When Nb₃SiN (Cmcm, orthorhombic) is calculated with r2SCAN (remark: doubtful: the average over energy may be far from the value at the Fermi level itself, and can even change the other way), the density of states N(E) averaged over approximately E_F ± 0.4 eV is 0.430 states/eV per atom. When ZrVB₄ (P6/mmm, hexagonal) is calculated with OFR2, the density of states N(E) averaged over approximately E_F ± 0.4 eV is 0.340 states/eV per atom. We ran PBEsol on NbRhNi₂ (Pmmn, orthorhombic) and found that its density of states N(E) averaged over approximately E_F ± 0.4 eV is 0.654 states/eV per atom. When Cd on the Sb site (CdSb) (site 3 of 3) in Mo₂Sb₃ (C2/m, monoclinic) (site fraction 1/18) is calculated with HSE06 (remark: doubtful: the average over energy may be far from the value at the Fermi level itself, and can even change the other way), the density of states N(E) averaged over approximately E_F ± 0.4 eV is 0.321 states/eV per atom. When Ni on the vanadium site (Ni_V) in A15 V₃Si (site fraction 1/24) is calculated with PBEsol, the density of states N(E) averaged over approximately E_F ± 0.4 eV is 1.060 states/eV per atom. When Ga on the Al site (GaAl) (next to 6 Al and 8 Ru) in Ru₃CuAl₄ (Pmmm, orthorhombic) (site fraction 1/16) is calculated with r2SCAN, the density of states N(E) averaged over approximately E_F ± 0.4 eV is 0.283 states/eV per atom. We ran rVV10 on BiIn₃Te₆ (P2₁/m, monoclinic) and found that its density of states N(E) averaged over approximately E_F ± 0.4 eV is 0.259 states/eV per atom, its Voigt–Reuss–Hill shear modulus is 9.35 GPa, its VRH Young's modulus is 25.07 GPa and its Poisson's ratio (Hill) is 0.340. We ran HISS on a neutral Sr-site vacancy (VSr) in SrHfCu₄Al₂ (P6̄m2, hexagonal) (supercell size: 32 atoms) and found that its density of states N(E) averaged over approximately E_F ± 0.4 eV is 0.329 states/eV per atom. We ran SG4 on P on the S site (PS) in Ti₂N₂S (P6₃/mmc, hexagonal) (site fraction 1/6) and found that its density of states N(E) averaged over approximately E_F ± 0.4 eV is 0.157 states/eV per atom. When Ta on the Nb site (TaNb) (14-fold site) in Nb₆CP₂ (C2/m, monoclinic) (site fraction 1/18) is calculated with rMS-RPBEl, the density of states N(E) averaged over approximately E_F ± 0.4 eV is 0.441 states/eV per atom. When YbCuBi (Cmc2₁, orthorhombic) is calculated with r2SCAN (remark: doubtful), the density of states N(E) averaged over approximately E_F ± 0.4 eV is 3.184 states/eV per atom. When a neutral Ti-site vacancy (VTi) in CuTiZrS₄ (Imma, orthorhombic) (supercell size: 28 atoms) is calculated with HSE06 (remark: doubtful: the average over energy may be far from the value at the Fermi level itself, and can even change the other way), the density of states N(E) averaged over approximately E_F ± 0.4 eV is 0.049 states/eV per atom. We ran HSE12s on Hf on the Nb site (HfNb) in Z phase (NbCrN) (site fraction 1/8) and found that its density of states N(E) averaged over approximately E_F ± 0.4 eV is 0.256 states/eV per atom. When vanadium on the Ti site (site 1 of 2) in TiAl₃ (I4/mmm, tetragonal) (x_V = 12.5%) is calculated with HSE06, the density of states N(E) averaged over approximately E_F ± 0.4 eV is 0.283 states/eV per atom. When Co₂AgCu (P3m1, trigonal) is calculated with r2SCAN, the density of states N(E) averaged over approximately E_F ± 0.4 eV is 0.625 states/eV per atom, the degree of spin polarisation around E_F is -57.22 % and the highest spin moment of any atom is 2.030 μ_B. When Fe on the Ga site (FeGa) (next to 6 Ga and 6 Ti) in Ti₃TaGa₂N₂ (P3m1, trigonal) (site fraction 1/8) is calculated with HSE06, the density of states N(E) averaged over approximately E_F ± 0.4 eV is 0.318 states/eV per atom, the degree of spin polarisation around E_F is 4.81 %, the net spin magnetic moment per cell is 1.758 μ_B and the highest spin moment of any atom is 3.261 μ_B.